Formula, Space group, Functional, Remark, V/N [Å³ per atom]
V2Se3, No. 167, r²SCAN, not the ground state; doubtful, 18.5